Crystal, Symmetry, System, Method, Result
HfOS, P213, "+1.5% biaxial strain in the (001) plane, other dimensions held", PET-MAD-S 1.6+D3(BJ) (machine-learned potential), "energy relative to the unstrained cell 7.530 meV/atom; mean in-plane stress, positive in tension 5.142 GPa"
monoclinic GeSi₂N₄, P2₁/m, +0.5% uniaxial strain along [001], SevenNet-0 (machine-learned potential), "energy relative to the unstrained cell 0.235 meV/atom; uniaxial stress, positive in tension 1.343 GPa"
monoclinic PdSeS, P2₁/c, +0.5% uniaxial strain along [001], r2SCAN+rVV10, "energy relative to the unstrained cell 0.041 meV/atom; uniaxial stress, positive in tension 0.124 GPa"
InTe, -, "two-dimensional crystal, +2% biaxial strain in its plane", PW91, "energy relative to the unstrained cell 4.230 meV/atom; mean in-plane stress, positive in tension 0.986 N/m"
tetragonal Ba₂FeNbO₆, P4/mmm, +0.8% biaxial strain in the (001) plane, CHGNet 0.3.0 (machine-learned potential), "energy relative to the unstrained cell 1.414 meV/atom; mean in-plane stress, positive in tension 1.961 GPa"
rhombohedral Zn₂SnGeO₆, R3, +0.8% biaxial strain in the (0001) plane, rigid-ion Morse (force field), "energy relative to the unstrained cell 1.577 meV/atom; mean in-plane stress, positive in tension 3.076 GPa"
thortveitite-type Zn₂V₂O₇, -, -2.4% uniaxial strain along [100], DFT-LDA, "energy relative to the unstrained cell 2.587 meV/atom; uniaxial stress, positive in tension -3.130 GPa"
orthorhombic tridymite (SiO₂), C222₁, +1.5% uniaxial strain along [010], DFT (PBEsol), "energy relative to the unstrained cell 0.566 meV/atom; uniaxial stress, positive in tension 0.918 GPa"